According to r2SCAN+rVV10, K2CrNp2S6 (C2/m) has a hole mass along the a-axis of 1.7 m_0 and a hole effective mass along the b axis of 19 m_0.
According to r2SCAN+rVV10, the cesium neodymium dysprosium telluride Cs$_{3}$NdDy$_{2}$Te$_{6}$ (#12) has a hole mass along the a-axis of 0.38 m_0, a hole effective mass along the b axis of 0.38 m_0 and a hole effective mass m$_{h}$* normal to the (001) plane of 2.6 m_0.
According to r2SCAN+rVV10, CsSnICl2 (P21/m) has a hole mass along the a-axis of 0.24 m_0, a hole effective mass along the b axis of 12 m_0 and a hole effective mass m$_{h}$* normal to the (001) plane of 16 m_0.
At the r²SCAN level, MnMoN2 (Pbcm) shows a hole effective mass along the b axis of 1.6 m_0, a hole mass along the a-axis of 2.0 m_0 and a c-axis hole effective mass of 3.0 m_0.
According to r²SCAN, orthorhombic BaCuPo2O7 (Ama2) has a c-axis hole effective mass of 0.86 m_0 and a hole mass along the a-axis of 1.4 m_0.
At the r2SCAN+U level, bavsiite (BaVSi$_{2}$O$_{7}$) shows a hole effective mass m$_{h}$* in the (001) plane of 8.5 m_0.
According to r2SCAN+rVV10, Na$_{3}$TaSe$_{3}$S (#160) has a hole effective mass m$_{h}$* in the (001) plane of 9.3 m_0 and a c-axis hole effective mass of 8.9 m_0.
According to r2SCAN+rVV10, the protactinium zirconium iodide PaZrI$_{4}$ (#8) has a hole mass 18° off [101] of 2.0 m_0, a hole effective mass along the b axis of 2.3 m_0 and a hole mass 25° off [10$\bar{1}$] of 4.0 m_0.